[r2SCAN] Y2Ni3IrP4 (P-4m2, No. 115): yttrium 4d occupation number per atom = 2.3, DOS-weighted average of E − EF over occupied Y 4d states = -3.79 eV, nickel 3d occupation number per atom = 8.8, DOS-weighted average of E − EF over occupied Ni 3d states = -2.92 eV, iridium 5d occupation number per atom = 7.9, DOS-weighted average of E − EF over occupied Ir 5d states = -3.85 eV